NaLiClBr (R3m), neutral Li vacancy, 28-atom cell, from the pure elements by SCAN (remark: doubtful: it includes the strain energy of another functional's geometry) -> energy of formation 4.6 eV
InGaSeTe (C2), (100) surface, 8.4 Å film by DFT (LDA) (remark: doubtful: it includes the strain energy of another functional's geometry) -> E_surf 0.2 J m-2
K2NiO2 (I4/mmm) by DFT (r2SCAN) -> magnetic moment per atom 0.4 Bohr magnetons per atom
(110) B2 CoFe surface, 11.9 Å film by DFT-PBEsol -> magnetic moment per atom 2.2 Bohr magnetons per atom
(110) L10 NiFe surface (P4/mmm), 10.5 Å film by DFT-PBEsol -> E_surf 2.7 J m-2
ZrNF (zirconium nitride fluoride) (F-43m), (110) facet, 7.3 Å film by DFT-PBE -> CBM depth below vacuum 2.0 eV
In4Al2As3Sb3 (P1), neutral As vacancy (VAs) (site 2 of 3), 24-atom cell by PBE+D3(BJ) -> computed HOMO-LUMO gap 0.000 eV
Zn4SSeTe2 (Pm) by PBE0@PBE -> computed E_gap 2.8 eV